Formula, Case, Functional, Remark, "Initial-state part of the N 1s shift (relative to N bonded to 2 C and Zr in gaseous Zr(NMe2)4, after adding the adsorbate-free surface's work function) [eV]"
"Mo(110)-(2×1)-O (θ = 1/2, 3-fold hollow sites)", "N atom (bonded to 2 C and Zr; one of 2 alike) of intact adsorbed Zr(NMe2)4, adsorption density 0.89 nm⁻²", r2SCAN ΔSCF on r2SCAN+rVV10 geometries, "not checked against measurements; partly dissociated, with a bond stretched by over 18%", 1.67